Calculated properties

Within LDA, an isolated sheet of SnS2 is found to have a conduction band minimum below the vacuum level of 5.55 eV. An isolated sheet of InSe (bilayer, one layer rotated by 180°, Se at the hollow site) was studied in HSE06, where its conduction band minimum below the vacuum level equals 4.30 eV.